DFT results

AgAuAl₂ in #6, (1,1) superlattice | DFT (r2SCAN) | N(E) within ~0.4 eV of EF: 0.215 states/eV per atom